Computed values

CdTiTeO6 (P312); r2SCAN+D3(BJ)-ATM (remark: doubtful); m_h* (harmonic average over directions): 1.935 m0
AuSnSbTe3 (P21/m), (010) surface, 6.4 Å film; HSE06; calculated minimum direct energy gap: 0.964 eV
CaAu2In2, thin (100)-oriented layer, about 9 Å thick, orientation given in the ordered crystal's axes, with germanium in place of the outermost indium; PBEsol; average nearest-neighbor distance: 2.742 Å; out-of-plane distance between the outermost atoms: 6.399 Å; substituent–host NN distance in the slab: 2.584 Å
Ag9Ga2Sn (P4/mmm), Pd dopant on an Ag site (Pd_Ag) (site 2 of 4), 1 out of 18; TM (remark: doubtful: the cell isn't fully relaxed); electronic DOS in a window of about ±0.4 eV centered on the Fermi energy: 0.338 states/eV per atom